Computed values

HSE06 gives Pd3Pt2AuIn6 [Immm] a volume of 18 Å3/atom.

MS-PBEl gives AgSi [Immm] a density of states N(E) averaged over approximately EF ± 0.2 eV of 0.285 states/eV per atom and a ⟨vF⟩ of 7.457 10⁵ m/s.

r²SCAN predicts that ZnWN2 [P6_3/mmc, #194] has a volume of 10 Å3/atom.

PBEsol gives MAX-phase Zr2InN (-1% biaxial strain parallel to (11-20)) (remark: without LO-TO splitting) a maximum zone-center phonon frequency (no LO-TO splitting) of 544 cm⁻¹.

PET-OMat-S+D3(BJ) (machine-learned potential) predicts that RbKSb2S4 [C2, #5] (+1.6% equibiaxial strain in (001), other strain components zero) (remark: without LO-TO splitting) has a maximum zone-center phonon frequency (no LO-TO splitting) of 327 cm⁻¹.

PBEsol gives K2LiAlH6 [Fm-3m, #225] (-0.8% biaxial strain parallel to (001)) a volume of 11 Å3/atom.

r²SCAN gives C54 titanium disilicide [Fddd, #70] (-0.8% biaxial strain parallel to (100)) an electrical resistivity at 300 K of 11 μΩ cm. Measurements on TiSi2 (Fddd) find a resistivity of 18 μΩ cm (bulk material, depends strongly on preparation).

DD-r2SCANH predicts that Mg5CdZn2O8 [P4/mmm, #123] (at 10 GPa) has a calculated band gap of 3.9 eV.

PBEsol gives NaRb2TlF6 [R-3, #148] a heat of formation of -2.5 eV atom⁻¹.

PET-OMat-S (machine-learned potential) gives Li3PSSe3 [Cm, #8] a GH of 11.05 GPa, a VRH Young's modulus of 29.26 GPa, a Poisson's ratio from the Hill-averaged bulk and shear moduli of 0.324, a longitudinal wave velocity of the polycrystalline aggregate of 3.788 km/s, a polycrystalline shear wave velocity of 1.932 km/s and a Debye temperature ΘD from the average sound velocity of 228.3 K.

PBEsol gives RbKCa2Sb2 [P4mm, #99] an average high-frequency dielectric constant of 6.227 and a direction-averaged n(0) of 2.495.

r2SCAN+rVV10 gives KNa4CuO2Se [P4/mmm, #123] (-3% [001] uniaxial strain) a volume of 20 Å3/atom.